First-principles data

Crystal & Space group & Functional & Remark & Result \\
\hline
PbSn₃SeS₃ & Cm & DFT-HSE06 & doubtful: it includes the strain energy of another functional's geometry & alloy formation enthalpy from the Pm parent compounds PbSn₃S₄ and PbSn₃Se₄ 2.988 meV per atom \\
SrFeO6I & P312 & mTASK & not the ground state & maximum local spin moment 4.296 μB \\